Computed values

When AlMnPt (space group P6_3/mmc, #194) is calculated with r²SCAN, the net spin moment is 1.34 Bohr magnetons per atom.

We ran r²SCAN on Li2NiSn2 (space group I4_1/amd, #141) and found that its net spin moment is 0.00 Bohr magnetons per atom.

We ran r²SCAN on La5O12Os2 (space group C2/m, #12) and found that its net spin moment is 0.00 Bohr magnetons per atom.

When Cu5La4Sb8 (space group P4mm, #99) is calculated with r²SCAN+rVV10, the net spin moment is 0.00 Bohr magnetons per atom.

When TlIn2GaSe4 (space group I222) is calculated with r²SCAN, the net spin moment is 0.00 Bohr magnetons per atom.

We ran r²SCAN on Ag2GaInTe4 (space group I-4, #82) and found that its net spin moment is 0.00 Bohr magnetons per atom.